Simulation summary

With r2SCAN with HSE06 band edges, we obtain for Be on B's site in Ca3(BO3)2 (R-3c) (in the growth that favours it most) (remark: further charges may be stable) a formation energy with Fermi level at valence band top (charge +1) of 1.56 eV, a formation energy with Fermi level at valence band top (charge 0) of 1.43 eV and a formation energy with Fermi level at valence band top (charge -1) of 3.05 eV.
Calculations on an In atom occupying a Hg lattice site in Hg1 Te1 (P3221, no. 154) (in the growth limit that most favours this defect) with r2SCAN+rVV10 with HSE06 band edges (remark: further charges may be stable) yield a formation energy with Fermi level at valence band top (charge +1) of -0.07 eV and a formation energy with Fermi level at valence band top (charge -1) of 1.78 eV.
With r2SCAN with HSE06 band edges, we obtain for B vacancy in CaB4S7 (Pmn21) (site 4b at 0.25 0.17 0.39, in the growth that favours it most) (remark: further charges may be stable) a formation energy with Fermi level at valence band top (charge -3) of 6.86 eV.
Calculations on interstitial Mo in 2H-MoTe2 (P63/mmc) (in the growth that favours it most) with r2SCAN+rVV10 with HSE06 band edges yield a formation energy with Fermi level at valence band top (charge +2) of 1.83 eV, a formation energy with Fermi level at valence band top (charge +1) of 2.29 eV, a formation energy with Fermi level at valence band top (charge 0) of 3.14 eV, a formation energy with Fermi level at valence band top (charge -1) of 4.13 eV and a formation energy with Fermi level at valence band top (charge -2) of 5.58 eV.
Calculations on Cl on S's site in RbAg3S2 (C2/m) (site 4i at 0.48 0 0.77, in the growth that favours it most) with r2SCAN with HSE06 band edges yield a formation energy with Fermi level at valence band top (charge +1) of 0.57 eV, a formation energy with Fermi level at valence band top (charge 0) of 1.69 eV and a formation energy with Fermi level at valence band top (charge -1) of 3.06 eV.
Calculations on a Ca atom occupying a Rb lattice site in H2 O3 P1 Rb1 (P21/c, no. 14) (position 4e, fractional coordinates 0.05, 0.02, 0.23, with the crystal's decomposition phases as atomic reservoirs) with r2SCAN with HSE06 band edges yield a formation energy with Fermi level at valence band top (charge +1) of -2.75 eV, a formation energy with Fermi level at valence band top (charge 0) of 3.58 eV and a formation energy with Fermi level at valence band top (charge -1) of 9.20 eV.
With r2SCAN with HSE06 band edges, we obtain for a Li atom occupying a Sr lattice site in O2 Sr1 Zn1 (Pnma, no. 62) (in the growth limit that most favours this defect) (remark: further charges may be stable) a formation energy with Fermi level at valence band top (charge +1) of 2.08 eV and a formation energy with Fermi level at valence band top (charge -1) of 2.76 eV.
Calculations on interstitial Ge in Ca2Ge (Pnma) (in the growth that favours it most) with r2SCAN with HSE06 band edges yield a formation energy with Fermi level at valence band top (charge +2) of 1.82 eV, a formation energy with Fermi level at valence band top (charge +1) of 1.78 eV, a formation energy with Fermi level at valence band top (charge 0) of 1.94 eV, a formation energy with Fermi level at valence band top (charge -1) of 2.30 eV and a formation energy with Fermi level at valence band top (charge -2) of 2.83 eV.
With r2SCAN with HSE06 band edges, we obtain for O on As's site in BeSnAsP (I212121) (in the growth that favours it most) a formation energy with Fermi level at valence band top (charge +1) of 3.51 eV, a formation energy with Fermi level at valence band top (charge 0) of 3.68 eV, a formation energy with Fermi level at valence band top (charge -1) of 3.91 eV, a formation energy with Fermi level at valence band top (charge -2) of 5.12 eV and a formation energy with Fermi level at valence band top (charge -3) of 6.70 eV.
Calculations on a H interstitial defect in alpha-CaAlF5 (in the growth limit that most favours this defect) with r2SCAN with HSE06 band edges yield a formation energy with Fermi level at valence band top (charge +1) of -3.26 eV, a formation energy with Fermi level at valence band top (charge 0) of 3.40 eV and a formation energy with Fermi level at valence band top (charge -1) of 9.61 eV.
With r2SCAN with HSE06 band edges, we obtain for the Se self-interstitial in wurtzite BeSe (P63mc, no. 186) (in the growth limit that most favours this defect) (remark: further charges may be stable) a formation energy with Fermi level at valence band top (charge +2) of 3.22 eV, a formation energy with Fermi level at valence band top (charge +1) of 3.49 eV, a formation energy with Fermi level at valence band top (charge 0) of 4.05 eV and a formation energy with Fermi level at valence band top (charge -2) of 9.97 eV.
With r2SCAN+rVV10 with HSE06 band edges, we obtain for F vacancy in TeOF2 (P21) (site 2a at 0.14 0.82 0.75, in the growth that favours it most) (remark: further charges may be stable) a formation energy with Fermi level at valence band top (charge +1) of -2.55 eV.
With r2SCAN with HSE06 band edges, we obtain for Ti on the Sr site in Ruddlesden–Popper Sr3Ti2O7 (I4/mmm, no. 139) (Wyckoff site 4e at 0, 0, 0.18, growth conditions giving the lowest defect formation energy) (remark: further charges may be stable) a formation energy with Fermi level at valence band top (charge +2) of -5.16 eV and a formation energy with Fermi level at valence band top (charge +1) of -2.03 eV.
With r2SCAN with HSE06 band edges, we obtain for a Fe atom occupying a Cu lattice site in Al3 As2 Cu1 Se2 (P-4m2, no. 115) (in the growth limit that most favours this defect) a formation energy with Fermi level at valence band top (charge +1) of -0.35 eV and a formation energy with Fermi level at valence band top (charge 0) of 0.91 eV.
With r2SCAN with HSE06 band edges, we obtain for a Te monovacancy in beta-PbTeO3 (in the growth limit that most favours this defect) (remark: further charges may be stable) a formation energy with Fermi level at valence band top (charge +1) of 2.85 eV, a formation energy with Fermi level at valence band top (charge 0) of 4.42 eV, a formation energy with Fermi level at valence band top (charge -1) of 6.31 eV, a formation energy with Fermi level at valence band top (charge -2) of 7.71 eV and a formation energy with Fermi level at valence band top (charge -4) of 11.87 eV.
Calculations on Cs vacancy in CsSb(PO4)2 (P-3) (in the growth that favours it most) with r2SCAN with HSE06 band edges (remark: further charges may be stable) yield a formation energy with Fermi level at valence band top (charge 0) of 1.60 eV and a formation energy with Fermi level at valence band top (charge -1) of 3.37 eV.
Calculations on a Si monovacancy in GeAs2-type SiP2 (Wyck. 4h, x/a = 0.19, y/b = 0.77, z/c = 0.5, allowed chemical potentials that minimize the defect's E_f) with r2SCAN+rVV10 with HSE06 band edges yield a formation energy with Fermi level at valence band top (charge +1) of 1.91 eV, a formation energy with Fermi level at valence band top (charge -1) of 3.23 eV and a formation energy with Fermi level at valence band top (charge -2) of 5.04 eV.
Calculations on Mn on Y's site in Y2(CN2)3 (R-3c) (in equilibrium with the phases into which the crystal would decompose) with r2SCAN with HSE06 band edges yield a formation energy with Fermi level at valence band top (charge 0) of 2.43 eV and a formation energy with Fermi level at valence band top (charge -1) of 4.45 eV.
Calculations on a Pr atom occupying a Hg lattice site in Cd1 Hg1 Te2 (P-4m2, no. 115) (in the growth limit that most favours this defect) with r2SCAN+rVV10 with HSE06 band edges yield a formation energy with Fermi level at valence band top (charge +1) of 0.83 eV and a formation energy with Fermi level at valence band top (charge 0) of 1.55 eV.
Calculations on an O atom occupying an As lattice site in As4 Cd1 Mg1 Sn2 (I-4, no. 82) (in the growth limit that most favours this defect) with r2SCAN+rVV10 with HSE06 band edges yield a formation energy with Fermi level at valence band top (charge +1) of 2.62 eV and a formation energy with Fermi level at valence band top (charge -1) of 3.85 eV.
Calculations on an O atom occupying a Te lattice site in Ba1 Ca1 Te4 (P4/nbm, no. 125) (in the growth limit that most favours this defect) with r2SCAN+rVV10 with HSE06 band edges (remark: further charges may be stable) yield a formation energy with Fermi level at valence band top (charge -2) of 2.13 eV.
With r2SCAN with HSE06 band edges, we obtain for the Te self-interstitial in Mg1 O5 Te2 (Pbcn, no. 60) (in the growth limit that most favours this defect) (remark: further charges may be stable) a formation energy with Fermi level at valence band top (charge -2) of 7.90 eV, a formation energy with Fermi level at valence band top (charge -3) of 10.62 eV and a formation energy with Fermi level at valence band top (charge -4) of 12.90 eV.
With r2SCAN with HSE06 band edges, we obtain for the Sc self-interstitial in S3 Sc2 (Fddd, no. 70) (in the growth limit that most favours this defect) (remark: further charges may be stable) a formation energy with Fermi level at valence band top (charge +3) of -4.99 eV and a formation energy with Fermi level at valence band top (charge +2) of -3.14 eV.
Calculations on Mg on Y's site in Y3ScO6 (Ia-3) (in the growth that favours it most) with r2SCAN with HSE06 band edges (remark: further charges may be stable) yield a formation energy with Fermi level at valence band top (charge +1) of 1.27 eV, a formation energy with Fermi level at valence band top (charge 0) of 2.18 eV and a formation energy with Fermi level at valence band top (charge -1) of 3.35 eV.